crystal  symmetry  system  method  result
ordered In0.75Ga0.25Te0.5Se0.5  R3m  sheared by +0.75% between the [1-100] and [11-20] axes  rVV10  strain energy 0.106 meV per atom; shear stress 0.139 GPa
Au6BSn2  Fm-3m  -  r2SCAN+rVV10  atomic volume 18.1 Å³/atom